Computed values

Calculations on an O atom (bonded to 3 In and 1 Zn; 3.35 Å from the defect) at interstitial H (charge +1; as a hydroxyl; nearest metals Zn at 2.4 Å, Zn at 2.5 Å, In at 2.7 Å, Ga at 3.5 Å and In at 3.6 Å) in amorphous InGaZnO4 with a low mass density of 5.24 g cm⁻³ with HSE06 on r²SCAN geometries (remark: such values missed their lab check; a learned potential made the glass) yield a ¹⁷O quadrupolar coupling constant C_Q of 2.57 MHz.